Computed values

According to r2SCAN+rVV10, RhSe4 (space group P21/c) has an elastic constant C46 of -0.9 GPa.
At the r2SCAN+rVV10 level, Sr3SbAs (space group P21/c) shows an elastic constant C44 of 22.0 GPa, an elastic constant C55 of 14.5 GPa, an elastic constant C66 of 19.0 GPa, an elastic constant C15 of -0.5 GPa, an elastic constant C25 of -1.1 GPa and an elastic constant C35 of -6.3 GPa.